Simulation summary

With GGA-PBEsol, we obtain for monoclinic ordered InP₀.₈₇₅As₀.₁₂₅ (space group Cm, no. 8) an average of the 4 shortest interatomic distances from the In site of 2.633 Å.
With GGA-PBEsol, we obtain for monoclinic ordered In₀.₁₂₅Al₀.₈₇₅N (space group Cm, no. 8) an average of the 4 shortest interatomic distances from the In site of 2.090 Å.
Calculations on In6P2As3Sb (space group Cm) with GGA-PBEsol yield an average of the 4 shortest interatomic distances from the In site of 2.638 Å.
With r²SCAN, we obtain for monoclinic In4 N6 Sc1 Y1 (space group Cm, no. 8) an average of the 4 shortest interatomic distances from the In site of 2.172 Å.
Calculations on monoclinic In1 O3 Sc1 (space group Cc, no. 9) with GGA-PBEsol yield an average of the 4 shortest interatomic distances from the In site of 2.160 Å.
Calculations on monoclinic I1 In1 Mg1 Se2 (space group P2/m, no. 10) with GGA-PBEsol yield an average of the 4 shortest interatomic distances from the In site of 2.671 Å.
Calculations on monoclinic B1 In3 N4 (space group Pm, no. 6) with GGA-PBEsol yield an average of the 4 shortest interatomic distances from the In site of 2.136 Å.
With GGA-PBEsol, we obtain for monoclinic Al1 As1 In1 Sb1 (space group Pm, no. 6) an average of the 4 shortest interatomic distances from the In site of 2.709 Å.